Crystal; Symmetry; System; Method; Remark; Average DOS within approximately ±0.2 eV of the Fermi level [states/eV per atom]
YPd2Sn; -; (110) film, about 7 Å thick, with Au for the outermost Pd; PBEsol; -; 0.441
tetragonal Y2Rh2Au; P4/mbm, tetragonal; (101)-oriented surface, 10.1 Å film; PBEsol; -; 0.513
RhPt; I41/amd; (110) surface, 8.2 Å film; PBEsol; -; 1.969
trigonal W2TiSiC4; P3m1, trigonal; -; HSE06; -; 0.375
tetragonal YSc2ZrSb2; I4mm, tetragonal; (100)-oriented surface, 8.3 Å film; HSE12s; -; 0.797
hexagonal HfAgZn; P-6m2, hexagonal; (11-20)-oriented surface, 9.0 Å film; PBEsol; -; 0.992
tetragonal Nb3Se2; I4/mmm, tetragonal; sheet, 3 layers; rVV10; -; 0.422
TiRuRhZn; -; (110) film, about 8 Å thick, with Ir for the outermost Rh; PBEsol; -; 0.632
La2IrPd; P21/m; (010) surface, 4.4 Å film; N12; -; 0.726
monoclinic Sc5Fe; C2/m, monoclinic; (100)-oriented surface, 15.3 Å film; r2SCAN+rVV10; -; 1.115
Sn3Sb2As; I4/mmm; (110) surface, 12.0 Å film; SCAN+rVV10; -; 0.387
cubic Ra2Sn; Fm-3m, cubic; (111)-oriented surface, 9.8 Å film; PBEsol; doubtful; 0.667